Computed values

scalar-relativistic MP2 predicts that an isolated pair of neutral Al and Ca atoms (lowest electronic state found, relative to the separate atoms) (remark: not checked against measurements) has an interaction energy ΔE$_{int}$ at 0.5 Å of 632.3 eV, an interaction energy ΔE$_{int}$ at 0.6 Å of 372.5 eV, an interaction energy ΔE$_{int}$ at 0.7 Å of 239.7 eV, an interaction energy ΔE$_{int}$ at 0.8 Å of 165.2 eV, an interaction energy ΔE$_{int}$ at 0.9 Å of 116.6 eV and an interaction energy ΔE$_{int}$ at 1 Å of 80.69 eV. scalar-relativistic ωB97M-V gives an isolated pair of neutral Co and Zr atoms (lowest electronic state found, relative to the separate atoms) (remark: not checked against measurements) an interaction energy ΔE$_{int}$ at 1.2 Å of 32.67 eV, an interaction energy ΔE$_{int}$ at 1.3 Å of 17.99 eV, an interaction energy ΔE$_{int}$ at 1.4 Å of 9.234 eV, an interaction energy ΔE$_{int}$ at 1.5 Å of 4.210 eV, an interaction energy ΔE$_{int}$ at 1.6 Å of 1.470 eV and an interaction energy ΔE$_{int}$ at 1.8 Å of -0.507 eV. scalar-relativistic LDA gives a neutral Mn atom interacting with a neutral La atom in vacuum (zero of energy at infinitely separated atoms, lowest electronic state obtained) (remark: not checked against measurements) an interaction energy ΔE$_{int}$ at 0.3 Å of 8642.8 eV, an interaction energy ΔE$_{int}$ at 0.35 Å of 5815.0 eV, an interaction energy ΔE$_{int}$ at 0.4 Å of 4070.4 eV, an interaction energy ΔE$_{int}$ at 0.45 Å of 2892.5 eV, an interaction energy ΔE$_{int}$ at 0.5 Å of 2058.9 eV and an interaction energy ΔE$_{int}$ at 0.6 Å of 1103.7 eV. scalar-relativistic LDA gives a neutral Xe atom interacting with a neutral W atom in vacuum (zero of energy at infinitely separated atoms, lowest electronic state obtained) (remark: not checked against measurements) an interaction energy ΔE$_{int}$ at 0.4 Å of 8513.0 eV, an interaction energy ΔE$_{int}$ at 0.45 Å of 5891.0 eV, an interaction energy ΔE$_{int}$ at 0.5 Å of 4216.7 eV, an interaction energy ΔE$_{int}$ at 0.6 Å of 2318.4 eV, an interaction energy ΔE$_{int}$ at 0.7 Å of 1331.6 eV and an interaction energy ΔE$_{int}$ at 0.8 Å of 790.7 eV. scalar-relativistic Hartree-Fock gives a neutral La atom interacting with a neutral Bi atom in vacuum (zero of energy at infinitely separated atoms, lowest electronic state obtained) (remark: not checked against measurements) an interaction energy ΔE$_{int}$ at 0.9 Å of 630.4 eV, an interaction energy ΔE$_{int}$ at 1 Å of 407.8 eV and an interaction energy ΔE$_{int}$ at 1.1 Å of 270.5 eV. scalar-relativistic ωB97M-V predicts that an isolated pair of neutral Ca and In atoms (lowest electronic state found, relative to the separate atoms) (remark: not checked against measurements) has an interaction energy ΔE$_{int}$ at 1.2 Å of 71.75 eV, an interaction energy ΔE$_{int}$ at 1.3 Å of 49.94 eV, an interaction energy ΔE$_{int}$ at 1.4 Å of 34.96 eV, an interaction energy ΔE$_{int}$ at 1.5 Å of 24.69 eV, an interaction energy ΔE$_{int}$ at 1.6 Å of 17.61 eV and an interaction energy ΔE$_{int}$ at 1.8 Å of 9.113 eV. scalar-relativistic Hartree-Fock gives a neutral Ba atom interacting with a neutral Bi atom in vacuum (zero of energy at infinitely separated atoms, lowest electronic state obtained) (remark: not checked against measurements; lacks spin-orbit coupling, which matters here) an interaction energy ΔE$_{int}$ at 1.2 Å of 187.2 eV, an interaction energy ΔE$_{int}$ at 1.3 Å of 130.5 eV, an interaction energy ΔE$_{int}$ at 1.4 Å of 92.38 eV, an interaction energy ΔE$_{int}$ at 1.5 Å of 65.97 eV, an interaction energy ΔE$_{int}$ at 1.6 Å of 47.32 eV and an interaction energy ΔE$_{int}$ at 1.8 Å of 24.51 eV. scalar-relativistic PBE0 predicts that an isolated pair of neutral Tl and Bi atoms (lowest electronic state found, relative to the separate atoms) (remark: not checked against measurements) has an interaction energy ΔE$_{int}$ at 1 Å of 441.9 eV and an interaction energy ΔE$_{int}$ at 1.1 Å of 282.3 eV. scalar-relativistic MP2 gives a neutral Mn atom interacting with a neutral Co atom in vacuum (zero of energy at infinitely separated atoms, lowest electronic state obtained) (remark: not checked against measurements; far from CCSD(T), as second order isn't enough) an interaction energy ΔE$_{int}$ at 1.1 Å of 29.04 eV, an interaction energy ΔE$_{int}$ at 1.2 Å of 13.55 eV and an interaction energy ΔE$_{int}$ at 1.3 Å of 4.348 eV. scalar-relativistic LDA gives an isolated pair of neutral Al and Pb atoms (lowest electronic state found, relative to the separate atoms) (remark: not checked against measurements) an interaction energy ΔE$_{int}$ at 0.6 Å of 886.0 eV, an interaction energy ΔE$_{int}$ at 0.7 Å of 533.9 eV, an interaction energy ΔE$_{int}$ at 0.8 Å of 333.9 eV and an interaction energy ΔE$_{int}$ at 0.9 Å of 209.3 eV. scalar-relativistic r²SCAN predicts that a neutral Sr atom interacting with a neutral Nb atom in vacuum (zero of energy at infinitely separated atoms, lowest electronic state obtained) (remark: not checked against measurements) has an interaction energy ΔE$_{int}$ at 0.3 Å of 9646.0 eV, an interaction energy ΔE$_{int}$ at 0.35 Å of 6452.6 eV, an interaction energy ΔE$_{int}$ at 0.4 Å of 4548.3 eV, an interaction energy ΔE$_{int}$ at 0.45 Å of 3291.6 eV, an interaction energy ΔE$_{int}$ at 0.5 Å of 2349.5 eV and an interaction energy ΔE$_{int}$ at 0.6 Å of 1285.8 eV. scalar-relativistic PBE0 gives a neutral Ne atom interacting with a neutral V atom in vacuum (zero of energy at infinitely separated atoms, lowest electronic state obtained) (remark: not checked against measurements) an interaction energy ΔE$_{int}$ at 1.5 Å of 4.922 eV, an interaction energy ΔE$_{int}$ at 1.6 Å of 3.060 eV, an interaction energy ΔE$_{int}$ at 1.8 Å of 1.211 eV, an interaction energy ΔE$_{int}$ at 2 Å of 0.522 eV, an interaction energy ΔE$_{int}$ at 2.2 Å of 0.259 eV and an interaction energy ΔE$_{int}$ at 2.4 Å of 0.147 eV.